r2SCAN ΔSCF on r2SCAN+rVV10 geometries gives an O atom (bonded to H and C, and to Ga of the surface; donating an H bond to N) of intact adsorbed iPrOH on clean (10-10)-oriented GaN surface (adsorbate coverage of 1.01 per nm²) (remark: not checked against measurements; at best metastable, as a reacted form is lower) a core-level O 1s binding-energy shift (relative to O bonded to H and C in gaseous iPrOH) of -1.00 eV, an initial-state part of the O 1s shift (relative to O bonded to H and C in gaseous iPrOH) of 1.56 eV and a final-state (screening) part of the O 1s shift (relative to O bonded to H and C in gaseous iPrOH) of -2.56 eV.